Simulation summary

(0001) surface of wurtzite CoO bearing 5.7 bridging OH groups per square nanometre, representing cobalt native oxide, reaction Mo(PhEt)2 → C16H19Mo* + H* (by C-H scission; Mo(PhEt)2 = bis(ethylbenzene)molybdenum), 1.40 nm² supercell | optB88-vdW//r2SCAN+rVV10 (remark: not checked against measurements; this method nearly closes the oxide's gap) | reaction energy from the separated reactants to the adsorbed products 0.08 eV
unpassivated, adsorbate-free p(2x2) Ge(100) with asymmetric surface dimers, reaction Si3H8 → Si2H5* + SiH3*, 1.28 nm² supercell | rev-vdW-DF2//r2SCAN+rVV10 (remark: not checked against measurements) | reaction energy from the separated reactants to the adsorbed products -1.79 eV
model native oxide of W: a-WO<sub>3</sub>, 4.1 OH nm⁻², reaction O-H* + Hf(NMe2)4 → O-Hf(NMe2)3* + HNMe2 (Hf(NMe2)4 = tetrakis(dimethylamido)hafnium) at a full inhibitor layer of butylphosphonic acid (bound by BuPO3H2 + OH* → PC4H10O3* + H2O; 1.4 per nm²), 1.46 nm² supercell | r2SCAN+rVV10 (remark: not checked against measurements; may be too low, as electrons probably enter the slab's coarsely sampled conduction band; one patch of a glass that a learned potential made) | reaction energy from the separated reactants to the adsorbed products -2.33 eV | overall reaction energy, separated reactants to separated products -1.74 eV
bare W(110), reaction ZrCp(NMe2)3 → C11H22N3Zr* + H* (by C-H scission; ZrCp(NMe2)3 = (cyclopentadienyl)tris(dimethylamido)zirconium) at a full inhibitor layer of (dimethylamino)trimethylsilane (bound by SiMe3(NMe2) → SiC5H14N* + ½ H2; 2.0 per nm²), less one molecule per cell,, 1.48 nm² cell | rev-vdW-DF2//r2SCAN+rVV10 (remark: not checked against measurements) | reaction energy from the separated reactants to the adsorbed products -2.03 eV
clean (100)-oriented TiN surface, reaction [C6H6N]* + TiBr4 → Br* + [C6H6N]TiBr3 at a full inhibitor layer of aniline (bound by aniline → C6H6N* + ½ H2; 4.5 per nm²), 1.78 nm² supercell | optB88-vdW//r2SCAN+rVV10 (remark: not checked against measurements; other bonds change too) | reaction energy from the separated reactants to the adsorbed products 0.27 eV | overall reaction energy, separated reactants to separated products 1.28 eV
a-SiO<sub>2</sub> with a surface OH coverage of 4.1 per nm², reaction O-[C3H9Si]* + GaMe3 → O-GaMe2* + [C3H9Si]Me (GaMe3 = trimethylgallium) at a full inhibitor layer of (dimethylamino)trimethylsilane (bound by SiMe3(NMe2) + H* → SiC3H9* + C2H7N; 2.8 per nm²), less one molecule per cell,, 1.45 nm² supercell | optB88-vdW//r2SCAN+rVV10 (remark: not checked against measurements; includes a rearrangement of the surface; one patch of a glass that a learned potential made; the slab has a lower form) | reaction energy from the separated reactants to the adsorbed products -0.25 eV | overall reaction energy, separated reactants to separated products 0.17 eV
a-HfO<sub>2</sub> with a surface OH coverage of 6.7 per nm², reaction Hf(NMe2)4 → HfC8H24N4(H)* (in which the surface's O-H bond parts, with what it took from the surface in brackets; Hf(NMe2)4 = tetrakis(dimethylamido)hafnium) at a full inhibitor layer of butanoic acid (bound by nPrCOOH + OH* → C4H7O2* + H2O; 5.0 per nm²), 1.19 nm² supercell | ωB97M-V//r2SCAN+rVV10 (remark: not checked against measurements; a product has no bond to the surface, and might desorb; a surface atom is drawn up, over an unknown barrier; one patch of a glass that a learned potential made) | reaction energy from the separated reactants to the adsorbed products 2.31 eV
bare Mo(110), reaction [C4H9S]* + MoF6 → F* + [C4H9S]MoF5* at a full inhibitor layer of butanethiol (bound by BuSH → C4H9S* + ½ H2; 5.9 per nm²), 1.54 nm² cell | optB88-vdW//r2SCAN+rVV10 (remark: not checked against measurements) | reaction energy from the separated reactants to the adsorbed products -0.86 eV | overall reaction energy, separated reactants to separated products 2.12 eV
amorphous MoO3 with 4.1 OH per nm² (a model of molybdenum's native oxide), reaction O-H* + Hf(NMe2)4 → O-Hf(NMe2)3* + HNMe2 (Hf(NMe2)4 = tetrakis(dimethylamido)hafnium) at a full inhibitor layer of pyridine (bound by pyridine → C5H4N* + H*; 2.0 per nm²), 1.46 nm² cell | r2SCAN+rVV10 (remark: not checked against measurements; its electronic state is in doubt; one patch of a glass that a learned potential made) | overall reaction energy, separated reactants to separated products -1.67 eV
fully OH-covered 4H-SiC(0001) with one OH on each top Si site, reaction O-H* + Hf(MeCp)2Me(OMe) → O-Hf(MeCp)2Me* + MeOH (Hf(MeCp)2Me(OMe) = methoxo(methyl)bis(methylcyclopentadienyl)hafnium), 0.98 nm² supercell | HSE06-D3(BJ)//r2SCAN+rVV10 (remark: not checked against measurements; on the hexagonally stacked one of this polytype's two terraces; the gaseous product is hardly bound there) | reaction energy from the separated reactants to the adsorbed products 0.73 eV
a-Ta<sub>2</sub>O<sub>5</sub>:OH (4.7 per nm²) with O-Mo(C<sub>6</sub>H<sub>6</sub>)(C<sub>6</sub>H<sub>6</sub>·H)* from the O-H* + Mo(C<sub>6</sub>H<sub>6</sub>)<sub>2</sub> step, reaction Mo(C6H6)(C6H6·H)* + H2 → MoH(C6H6)* + C6H6·H2, 1.27 nm² supercell | rev-vdW-DF2//r2SCAN+rVV10 (remark: not checked against measurements; one patch of a glass that a learned potential made; the slab has a lower form) | reaction energy from the separated reactants to the adsorbed products -0.46 eV | overall reaction energy, separated reactants to separated products 1.54 eV | reaction energy from the separated reactants to the separated products, with the surface annealed 1.19 eV | desorption energy of the gaseous by-product 2.00 eV
Si(100)(2×1) saturated with one OH/H pair per dimer (all OH on one side of the row), reaction O-H* + Hf(MeCp)2Me(OMe) → O-Hf(MeCp)2Me* + MeOH (Hf(MeCp)2Me(OMe) = methoxo(methyl)bis(methylcyclopentadienyl)hafnium), 1.18 nm² supercell | HSE06-D3(BJ)//r2SCAN+rVV10 (remark: not checked against measurements) | reaction energy from the separated reactants to the adsorbed products -1.39 eV | overall reaction energy, separated reactants to separated products -0.71 eV | desorption energy of the gaseous by-product 0.68 eV